Calculated properties

At the r2SCAN+D3(BJ) level, In8Se5S3 (Cm) shows a formation energy of -0.69 eV per atom. At the HSE06 level, the (100) surface of In3Ga2Te3Se2 (I4/mmm) (8.3 Å film) shows a work function of 4.82 eV. According to PBEsol, Sc4CSe2S (I-4m2) (remark: doubtful: the cell and its end members may not have kept one structure) has an energy of mixing from Sc4CS3 and Sc4CSe3 in the I4/mmm structure of 6.784 meV/atom. According to HSE06, the (11-20) surface of Sc2C (P-3m1) (9.9 Å film) has a density of states within about 0.2 eV of the Fermi level of 0.427 states/eV per atom. According to LDA, Bi substituting for Ge in Hf2Ge (I4/mcm) (1 in 8) has a density of states within about 0.4 eV of the Fermi level of 0.440 states/eV per atom. At the OFR2 level, InGaSe2 (Pmma) shows a computed smallest direct gap of 0.845 eV. According to r2SCAN, the (100) surface of Y5SbBi4 (Immm) (6.6 Å film) has a mean distance to the nearest neighbour of 3.092 Å, a distance between the film's outermost nuclei of 4.840 Å and a shortest distance between two atoms of 2.985 Å. At the LDA level, NiCu2Zn3 (P4/mmm) shows a formation energy of -0.18 eV per atom. According to HSE06, a film with its surfaces parallel to the (100) planes of Ti2MoAl3 (about 8 Å thick (on the ordered crystal's own axes), with Ge for the outermost Al) has a work function of 3.60 eV. At the r2SCAN+D3(BJ) level, La substituting for Nb (La(Nb)) in KNbO3 (Pm) (1 in 6) shows a net spin moment of the cell of 2 μB and a largest spin moment on one atom of 0.751 μB. At the PET-MAD-S 1.6 (machine-learned potential) level, a neutral H interstitial in BaPt2As2 (I4/mmm) (25-atom cell, from the pure elements) shows a formation energy of -0.36 eV. At the HSE06 level, a (110) film of Ti4CuZn (about 10 Å thick, with Au for the outermost Cu) (remark: doubtful: the cells may be in different spin or electronic states, so their differences needn't come from the stated change) shows a work function of 3.91 eV.